Calculated properties

Within ωB97M-V with measured sublimation enthalpies, the Mo(CH₂CHCH₂)₄/CH₃OH process for Mo, Mo(CH₂CHCH₂)₄(g) + 2 CH₃OH(g) → Mo(s) + 4 CH₃CHCH₂(g) + 2 HCHO(g) (remark: this method missed its lab check) is found to have a reaction enthalpy at 298 K of -1.13 eV.
Within CCSD(T) with measured sublimation enthalpies, IrH(CO)₄(g) + 4 H₂O(g) → Ir(s) + 4 CO₂(g) + (9/2) H₂(g) is found to have a reaction enthalpy at 298 K of 0.20 eV.
Within CCSD(T) with measured sublimation enthalpies, the reaction Ru(C6H6)(chd)(g) + 2 H2(g) → Ru(s) + C6H6(g) + 3 C2H4(g) (chd: 1,3-cyclohexadiene) is found to have a reaction enthalpy at 298 K of -0.13 eV.
Within ωB97M-V with measured sublimation enthalpies, the reaction Rh(EtCp)(cod)(g) + 30 H2O(g) → Rh(s) + 15 CO2(g) + 81/2 H2(g) (cod: 1,5-cyclooctadiene) (remark: this method missed its lab check) is found to have a reaction enthalpy at 298 K of 13.05 eV.